According to SevenNet-0 (machine-learned potential), Ba2La2Ag2SeS5 (Cm) has a wavenumber of the lowest-lying optical phonon at the Brillouin zone centre (negative if imaginary) of 19.54 cm⁻¹.
According to HSE12, CuNi₃In₄ (No. 229) has a wavenumber of the lowest-lying optical phonon at the Brillouin zone centre (negative if imaginary) of 50.70 cm⁻¹.